Computed values

## h⁺ in Ga2O3 (corundum) at +0.7% and 0% strain
PBEsol+U results
self-trapping energy: 1.10 eV
hopping barrier: 0.518 eV
optical depth: 2.86 eV

## hole in rutile SnO2 under strains of +1% and −3%
HSE with exact exchange tuned to Koopmans' condition for each design results
self-trapping energy: 0.264 eV
hopping barrier: 0.355 eV
optical depth: 1.70 eV
energy left once the hole has gone: 0.000 eV

## h⁺ in Al2O3 (corundum) at +1% and −2% strain
PBEsol+U results
self-trapping energy: 0.487 eV
hopping barrier: 0.483 eV
optical depth: 2.46 eV